Relaxed structures from a DFT study of an ordered alloy with Ga on 1 of 8 Al sites in AlN (P63mc); wurtzite structure, neutral Al7GaN8 cell of symmetry P3m1, in shear on (10-10) along [-12-10]

They can include metastable forms, forms that only their symmetry keeps from distorting, and reference structures, such as a clean host or a free molecule. Many lattices were held, and may come from another functional.

The crystal with its guest (Al7GaN8), relaxed in r2SCAN with the lattice free:
{"group": "P3m1", "cell": {"a": 6.228, "c": 5.008}, "sites": [["Al", "1c", "2/3", "1/3", 0.4976], ["Al", "3d", 0.1658, 0.3315, 0.4981], ["Al", "3d", 0.3338, 0.1669, 0.9982], ["Ga", "1b", "1/3", "2/3", 0.9991], ["N", "1b", "1/3", "2/3", 0.3906], ["N", "1c", "2/3", "1/3", 0.8784], ["N", "3d", 0.1627, 0.3254, 0.8762], ["N", "3d", 0.3338, 0.1669, 0.3776]]}
